Calculated properties

TaNbAs₂P₂ (space group Cm) was studied in PET-OMAD-S (machine-learned potential), where its bulk modulus equals 141 GPa. NbRu2Mo5 (space group I4/mmm) was studied in PET-OMAD-S (machine-learned potential), where its bulk modulus equals 259 GPa. MnIr8 (space group I4/mmm) was studied in PBEsol, where its bulk modulus equals 356 GPa. Ba₂SrHf₂O₇ (space group I4/mmm) was studied in PET-MAD-S 1.6 (machine-learned potential), where its bulk modulus equals 131 GPa. Within HSE06, Mg₂AgInSe₄ (space group I-42m) is found to have a bulk modulus of 48 GPa. Within PET-OMAD-S (machine-learned potential), AlIrF₆ (space group R-3) is found to have a bulk modulus of 41 GPa. Within PET-OMAD-S (machine-learned potential), Hf2TaC3 (space group I4/mmm) is found to have a bulk modulus of 255 GPa. Within PBEsol, La3AsS2 (space group Immm) is found to have a bulk modulus of 83 GPa. Sb₃GaN₄ (space group P3m1) was studied in MACE-MPA-0 (machine-learned potential), where its bulk modulus equals 88 GPa. CaGeTeSe (space group P2/m) was studied in PBEsol, where its bulk modulus equals 51 GPa. Within PBEsol, ordered CoSn₁.₅Si₀.₅ (space group Pn-3m) is found to have a bulk modulus of 115 GPa. LaCd3Al2 (space group P6/mmm) was studied in PET-OMat-S (machine-learned potential), where its bulk modulus equals 56 GPa. Within PBEsol, Ag2In2Se3S (space group C2) is found to have a bulk modulus of 53 GPa. Within PET-MAD-S 1.6 (machine-learned potential), CaAuAl (space group P-62m) is found to have a bulk modulus of 64 GPa. Mn₃Ni (space group Pm-3m) was studied in PBEsol (remark: doubtful), where its bulk modulus equals 297 GPa. TiNiSi (space group C2/m) was studied in PBEsol, where its bulk modulus equals 181 GPa. TiV₂SiC₄ (space group Pmm2) was studied in PBEsol, where its bulk modulus equals 204 GPa. Within HSE06, MgScRhSn (space group F-43m) is found to have a bulk modulus of 98 GPa. Within HSEsol, CoCu₄Sn (space group F-43m) (remark: not the ground state) is found to have a bulk modulus of 124 GPa. Within HSE06, PdNiBi (space group P-62m) is found to have a bulk modulus of 114 GPa. ordered Ga₂Te₂.₅Se₀.₅ (space group P1) was studied in PET-OMat-S (machine-learned potential), where its bulk modulus equals 22 GPa. In2Si2O7 (space group C2/m) was studied in PET-OMAD-S (machine-learned potential), where its bulk modulus equals 158 GPa. Within r²SCAN, LaPtO₄ (space group P-1) is found to have a bulk modulus of 96 GPa. Within rVV10, Ti4NbS5Se5 (space group P3m1) is found to have a bulk modulus of 41 GPa. Within optB88-vdW, Pb₃Si₃Ge₂ (space group Pmm2) is found to have a bulk modulus of 42 GPa. Ag₂CuAl₃ (space group P3m1) was studied in PET-MAD-S 1.6 (machine-learned potential), where its bulk modulus equals 94 GPa. CdTlAsSe (space group R3m) was studied in PET-OMat-S+D3(BJ) (machine-learned potential), where its bulk modulus equals 45 GPa. Within MACE-MPA-0+D3(BJ) (machine-learned potential), AcZn2VN4 (space group I-42m) is found to have a bulk modulus of 141 GPa. Hg₂At₃Br (space group Cm) was studied in rVV10, where its bulk modulus equals 14 GPa. TaMo (space group Fd-3m) was studied in PBEsol, where its bulk modulus equals 245 GPa. Within PET-OMat-S (machine-learned potential), ordered Ta₁.₅Nb₁.₅C₂ (space group Amm2) is found to have a bulk modulus of 255 GPa. Within PBEsol, HfPtGa (space group P6₃/mmc) is found to have a bulk modulus of 173 GPa.